Simulation summary

Crystal & Space group & experiment & Functional & Remark & Formation energy per atom [eV/atom] \\
\hline
orthorhombic MnFeCo$_2$Pb$_2$ & Pmc2$_1$, no. 26 & - & PBEsol & - & 0.43 \\
tetragonal Hf$_5$MnCo$_4$ & P4/mmm, no. 123 & - & PBEsol & - & -0.36 \\
tetragonal Cu$_5$SnPb & P4/mmm, no. 123 & - & r²SCAN & - & 0.19 \\
Mg4RhHg2Ag & R-3m & - & SevenNet-0 (machine-learned potential) & - & -0.28 \\
NbRu2Zn & Fm-3m & - & PBEsol & - & -0.24 \\
Ga3Al4P6As & R3m & - & PBEsol & - & -0.48 \\
cubic NbMnIrAl & F$\bar{4}$3m, no. 216 & - & HSE06 & - & -0.41 \\
monoclinic Sc$_4$AgZn$_2$Al & C2, no. 5 & - & PBEsol & - & -0.38 \\
monoclinic Ni$_2$AgCu$_5$ & C2/m, no. 12 & - & r²SCAN & - & 0.10 \\
rhombohedral In$_7$PAs$_4$Sb$_2$ & R3m, no. 160 & - & BEEF-vdW & - & -0.16 \\
tetragonal MgFeCu$_2$N & P4/mmm, no. 123 & - & TM & - & 0.16 \\
monoclinic Hf$_2$VTe$_6$ & C2/m, no. 12 & - & optB88-vdW & - & -0.64 \\
AuAg & R-3m & Ag0.5Au0.5 (alloy, Fm-3m): formation enthalpy -0.95 kcal/mol (solid solution) & HSE06 & doubtful: it includes the strain energy of another functional's geometry & -0.03 \\
tetragonal LuFe$_2$CoC & P4/mmm, no. 123 & - & rVV10 & doubtful: it includes the strain energy of another functional's geometry & -0.11 \\
tetragonal CuGa$_2$PS$_2$ & I$\bar{4}$m2, no. 119 & - & SCAN & doubtful: it includes the strain energy of another functional's geometry & -0.60 \\
TiNbSe & P4/nmm & - & RPA@r2SCAN & - & -0.81 \\